Computed values

- MgZnO2 (P4/mmm), (110) surface, 17.0 Å film: r2SCAN+D4 valence band maximum below the vacuum level 4.59 eV